Computed values

At the hybrid DFT (HSE06) level, monoclinic NbLuO4(010) (space group No. 13) (outermost layer 2 O, subsurface Lu, from the bulk band edges) shows an ionization potential (IP) of 8.6 eV.
At the r²SCAN with HSE06 band edges level, a Si-on-Ta antisite defect in hexagonal Ta6Sr3Si4O26 (space group No. 189) (remark: further charges may be stable) shows an emission linewidth at room temperature for electron capture by the 0 charge state of 0.82 eV.
According to hybrid DFT (HSE06), hexagonal Sr3BO3P(11-24) (space group No. 194) (outermost layer O, subsurface Sr, from the bulk band edges) has an ionization potential (IP) of 2.5 eV.
According to DFT (r2SCAN), the (001) surface of CaHfSi2O7 (space group C2) (ending in half a plane of O over Si, from the bulk band edges) has an ionization potential (IP) of 10.6 eV.
At the r²SCAN+rVV10 with HSE06 band edges level, interstitial H in monoclinic GeS (space group No. 11) (remark: The perfect crystal gains by a distortion that a defect or a carrier set off in another calculation, so it is probably unstable at 0 K, and these numbers are for the undistorted form) shows a donor level (+1/0) above Ev of 0.37 eV and a donor level (+1/0) below Ec of 0.10 eV.
According to hybrid DFT (HSE06), cubic MnBa2TeO6(110) (space group No. 225) (outermost layer 2 O, subsurface Ba2MnTeO2, from the bulk band edges) has an ionization potential (IP) of 5.8 eV.
According to DFT (r2SCAN), the (110) surface of Sc5SiSe4 (space group I4/m) (ending in Se over Sc and Se) has an azimuthally averaged tensile surface stress of 1.1 N/m.
According to r²SCAN+rVV10 with HSE06 band edges, a Bi dopant on a Pb site in monoclinic Ti3Pb2O8 (space group No. 12) (defect formation energy minimized over growth conditions) (remark: further charges may be stable) has a midgap formation energy of -0.16 eV.
According to DFT (r2SCAN), monoclinic Bi2BaF8(110) (space group No. 12) (outermost layer F, subsurface BiF) has an azimuthally averaged tensile surface stress of -0.5 N/m.
At the r²SCAN+rVV10 level, the (001) surface of BiSbTe3 (space group P2/m) (ending in 2 Te over BiSb) shows a specific surface energy of 0.2 J m-2.
At the r²SCAN+U+rVV10 level, monoclinic FeI2 (space group No. 12) shows an electron affinity of the monolayer of 3.94 eV, a layer thickness between outermost atomic planes of 3.25 angstrom, a relaxation strain of the exfoliated layer of 0.0 %, a bulk interlayer spacing of 6.77 angstrom and a min. interlayer contact length of 4.21 angstrom.
At the r²SCAN with HSE06 band edges level, the Zn self-interstitial in minrecordite (CaZnC2O6) (remark: further charges may be stable) shows a no. of unpaired e⁻ (charge +2) of 0.00, a no. of unpaired e⁻ (charge +1) of 1 and a no. of unpaired e⁻ (charge 0) of 0.00.
According to r²SCAN with HSE06 band edges, a N-on-Zn antisite defect in wurtzite-derived WZn3N4 (4b position, fractional coordinates 0.25, 0.33, 0.5) has a transition level (+3/+1) above Ev of 0.76 eV, a transition level (+3/+1) below Ec of 3.08 eV, a donor level (+1/0) above Ev of 1.31 eV, a donor level (+1/0) below Ec of 2.53 eV, an acceptor level (0/−1) above Ev of 1.58 eV and an acceptor level (0/−1) below Ec of 2.26 eV.
At the hybrid DFT (HSE06) level, beta-TiLi2O3(001) (space group No. 15) (outermost layer half a layer of Li, subsurface 3 O, from the bulk band edges) shows an ionization potential (IP) of 5.0 eV.
According to r²SCAN with HSE06 band edges, a missing P atom in cubic AlGa7P8 (space group No. 216) (16e site (0.88, 0.88, 0.88)) (remark: further charges may be stable) has a FWHM at room temperature of the luminescence from hole capture by a centre of charge 0 of 0.34 eV.
At the r²SCAN+rVV10 with HSE06 band edges level, interstitial H in orthorhombic Zn4CdTe4Se (space group No. 44) shows a no-phonon line energy for electron trapping by the defect in charge state 0 of 1.47 eV, a Franck–Condon relaxation energy on electron trapping by the 0 charge state of 0.63 eV, a mean phonon energy of the q → q − 1 electron-capture transition with q = 0 of 30 meV, a lower bound on the electron–phonon coupling strength (Huang–Rhys S) for electron capture at defect charge 0 of 21.1, a classical electron capture barrier for charge state 0 of 0.28 eV and a PL peak position for radiative electron capture by the 0 charge state of 0.84 eV.